According to r2SCAN+rVV10, BaNd2S4 (I-42d, no. 122) has a volume of 24.4 Å³/atom.
At the PBEsol level, Ru7B3 (P6_3mc, no. 186) shows a 300 K nanowire resistivity for a square cross section 8 nm on a side of 118.4 μΩ-cm.
Experimentally, NiTe (P63/mmc) has a density of 8.37 g/cm³ (NiAs type, powder, X-ray density) and a cohesive energy of 3.42 eV per atom (heats of formation). According to r2SCAN, NiAs-type nickel(II) telluride has a ρ of 8.36 g/cm^3, a cohesive energy per atom of 3.61 eV per atom and a DOS(EF) of 0.624 per eV per atom.
At the PBEsol level, Y3GeN (P4/mbm, no. 127) shows a K0 of 99 GPa.
At the r2SCAN level, Ba3LaTl4 (P4/mmm, no. 123) shows a total magnetic moment per atom of 0.00 μB/atom.
At the AMSET without the carriers' screening of phonons (r2SCAN's bands fitted to HSE06's, with spin-orbit coupling) level, Ga4SnO8 (C2/m, no. 12) shows a POP share of the total electron scattering rate at 900 K (pure crystal) of 98 %, an AMSET n-type PF_best/PF_worst at 900 K and the optimal doping for the best axis of 1.2, an AMSET power factor at 900 K and optimal electron doping along the most favourable axis of 2.7 μW/(cm K²), an AMSET n-type conductivity at 900 K for n = 10¹⁹ cm⁻³ of 23 S/cm and an electron mobility at n = 10¹⁹ cm⁻³ and 900 K (AMSET) of 15 cm2/V·s.
At the r2SCAN+rVV10 level, Y3ScS6 (R-3, no. 148) shows a calculated energy gap of 2.81 eV.
At the r2SCANh, of the electrons alone, at long wavelengths level, K2W(O2)4 (R-3c, no. 167) shows a birefringence Δn of 0.004 and a RI of 1.589.
According to r2SCAN, a (20-21)-oriented surface of Hf2SnP (P6_3/mmc, no. 194) has a specific surface energy of 1.27 J/m^2.
At the r2SCAN level, CaPd4Si3 (P2_1/m, no. 11) shows a K0 of 129 GPa.
According to r2SCAN, Cu3In2 (P-3m1, no. 164) has a formation energy per atom of 0.00 eV per atom.
Experimentally, HfSi2 (Cmcm) has a work function of 4.51 eV (298 K). At the r2SCAN level, a (021)-oriented surface of C49 hafnium disilicide shows a work function of 4.82 eV.
At the r2SCAN level, the (111) surface of ScIr3B (Pm-3m) shows a work function of 5.13 eV.
At the r2SCAN+D4 level, Au2Sb3 (P63/mmc) shows a calculated energy gap of 0.00 eV.
According to r2SCAN+rVV10, Ge(SeO4)2 (C2/c) has a K0 of 22 GPa.
At the derived from HSE06, and from the Bethe-Salpeter equation (on r2SCAN's bands, from G0W0's gap), with any spin-orbit correction level, ilmenite-type MgSnO3 (R-3) shows a lowest bright exciton energy (incl. any SOC shift) of 5.22 eV.